| Crystal | System | Method | Remark | Result |
|---|---|---|---|---|
| (110) face of bare tantalum | ordered monolayer of the carboxylic acid C12H24O2 (R-COOH → RCOO* + ½ H2, R = undecyl) | rev-vdW-DF2 | this kind of calculation missed its lab check; at one density or more, a carboxylate has bent over, and binds through its carbon too | optimal packing density among 3.72, 4.35 and 5.21 (lowest energy per molecule) 3.72 molecules/nm² |
| dissociation of adsorbed SiH3F into adsorbed SiH2F and H on Ni/Si-terminated NiSi(010) (b < a < c setting) | - | harmonic transition-state theory on optB88-vdW//rev-vdW-DF2 | the same calculation in rev-vdW-DF2 missed its lab check on barriers; a bond is so stretched that an adsorbate may be little more than its pieces; the barrier may be too low, as DFT didn't follow the whole path | common logarithm of the rate constant of the back reaction in s⁻¹ per site, at 300 °C and unit coverages 7.2 |
| amorphous In-Zn-O with In:Zn = 5:1 | O atom (bonded to 3 In at 2.08 to 2.10 Å) (the higher in coupling of 2 such), defect-free, melt-quenched sample 3 | LAK on r2SCAN geometries | such values missed their lab check; a learned potential made the glass; the sign means little, as η is near 1 | ¹⁷O quadrupole coupling C_Q (eQV_zz/h) 2.52 MHz |
| Ge | Sb–vacancy pair (E center) (SbGe–VGe), measured cell parameters, net charge -2, electron spin 1/2, defect symmetry close to Cs | PBEsol on HSE06 geometries | probably depends on the cell's size | sum of Ge atomic spin populations 0.99 electrons; sum of Sb atomic spin populations 0.01 electrons |
| dissociation of adsorbed SiCl2CH2CHCH2 into adsorbed SiClCH2CHCH2 and Cl on the Co/Si-terminated CoSi2(110) surface | - | rev-vdW-DF2 | this method missed its lab check | ETS − EIS, with the adsorbed reactant as initial state 0.14 eV |
| SiHBr* → SiBr* + H* step on ZrSi2(021) with Si termination and axes c < a < b | - | rev-vdW-DF2 | this method missed its lab check | ETS − EIS, with the adsorbed reactant as initial state 0.27 eV |
| cleavage of the Si–Cl bond in Si(SiH3)3–Cl (a cluster model of halogen-etched silicon) by NH3 in aqueous solution | associative attack at 1 molar etchant, with 3 more water molecules included explicitly | PBE0-D3(BJ)/SMD//B3LYP-D4 | this method missed its lab check; rough, as its top isn't a saddle | ΔG‡(25 °C, largest rise from reactants or any earlier minimum) 44.3 kJ mol⁻¹; log10 of the per-bond transition state theory rate in s⁻¹ at 25 °C in 1 M etchant 5.0 |
| hydroxylated m-HfO2(001) (7.6 bridging OH nm⁻²) | reaction O-H* + O-Sn(NMe2)3* → (O)2Sn(NMe2)2* + HNMe2 (later ligand exchange; following O-H* + Sn(NMe2)4 → O-Sn(NMe2)3* + HNMe2; the grafted Sn is bonded to two O and one OH of the surface), 1.06 nm² surface cell | RPBE//r2SCAN+rVV10 | not checked against measurements | energy of the separated products relative to the initial state -0.77 eV; reaction energy to the adsorbed products, before desorption -0.70 eV; gaseous product desorption energy -0.07 eV |
| Ti on Se's site in free-standing monolayer InSe | - | rev-vdW-DF2 | the same atoms are lower as another defect; not checked against measurements | E_form (neutral) w.r.t. hcp Ti and solid Se 3.78 eV |
| cubic SiC (3C, F-43m) doped with 7.6×10²⁰ cm⁻³ Pb (1.56% of the C sites) | periodically repeated neutral dopants, lattice constants fixed at the undoped r2SCAN values, no SOC | HSE06 on r2SCAN geometries | not checked against measurements | doping-induced shift of the lowest sublevel of the split valence band edge -0.134 eV; spectral weight of the lowest sublevel of the split valence band edge 85 %; valence band edge shift due to doping (second split component from the bottom) 1.286 eV; spectral weight carried by the second-lowest component of the split valence band maximum 11 % |
| amorphous In-Zn oxide (In:Zn = 1:2) | In atom (with a share of the trapped electrons; neighbours O at 2.08, 2.08, 2.32 and 2.36 Å; nearest metal In at 2.91 Å; 3.43 Å from the defect) at interstitial H (charge -1; as a hydroxyl; nearest metals Zn at 2.5 Å, Zn at 2.6 Å, Zn at 2.7 Å, Zn at 2.8 Å and Zn at 2.9 Å) | HSE06 ΔSCF on r2SCAN geometries | not checked against measurements; a learned potential made the glass; it may ionize in a larger cell; metals trap two of the electrons, and in HSE06 such forms are almost never as stable as charge +1; includes a lasting rearrangement of the glass; without the cell's charged background, about 0.2 eV higher per unit of positive charge | In 3d core-level binding energy shift relative to the In average in the defect-free film -0.50 eV |
| interstitial hydrogen in amorphous indium hafnium zinc oxide (In:Hf:Zn = 3:1:2) | charge +1, H bonded to an O whose Zn neighbours lie at 1.99, 2.14, 2.16 Å, next O at 2.05 Å from the H | r²SCAN | a learned potential made the glass; this method's wavenumbers just missed their lab check | ν_O-H (harmonic) 3653 1/cm; O-H bond length 0.970 Å; QB(H) 0.56 e |
| perovskite SrZrO3 with 2 Y for Zr and 1 O vacancy in 8 formula units | lowest arrangement found, stress-free, space group Pm, pseudocubic axes a ≤ b ≤ c, single domain at 0 K and fixed strain | LDA | the same calculation in r2SCAN+rVV10 missed its lab check; the cell is polar, so this may be a frozen ferroelectric's response | average total (electronic + ionic) dielectric constant 30.9; static k-value in the a direction 38.5; static κ along the b axis 26.4; static dielectric tensor component εcc 27.8 |
| O_i at the a-SiO2/a-InGaZnO4 interface (model no. 2) | z = 5.2 Å into a-InGaZnO4 (z = 0 at interface 2), nearest bonded atoms 1 O at q = +2, 1 Si and 2 Zn at q = -2 | HSE06 | one site in one model; its depth differs with its charge | net magnetic moment (spin only) in charge state +2 2 μ_B; O–O bond length, the shortest bond of the O atom, in charge state +2 1.193 Å; IAO partial charge on O (charge state +2) 0.12 e; maximum Hirshfeld spin moment on a single atom (O), charge state +2 1.01 μ_B |
| bare 4H-SiC(11-20) | surface Si atom (bonded to H and 3 C; level with the adsorbate-free surface's top heavy atom) beside reacted SiH4 (split into SiH3 (on C) and H (on Si)), coverage 0.93 per nm² | HSE06 ΔSCF on r2SCAN+rVV10 geometries | its lab check passed, but had no case like this; other products may be lower | EB(Si 2p3/2) (adsorbate-free surface E_vac = 0, calibrated to one experimental line) 105.39 eV; Si 2p3/2 core-level shift with respect to the substrate line -0.17 eV |
| (0001) face of bare cobalt | ordered monolayer of the carboxylic acid C12H22O2 (R-COOH → RCOO* + ½ H2, R = undec-10-enyl), areal density 4.76 nm⁻², 1-molecule supercell | optB88-vdW on rev-vdW-DF2 geometries | this kind of calculation missed its lab check; such changes were mostly too negative; noisy by about 0.05 eV | change in work function after coating (Δφ) -1.18 eV |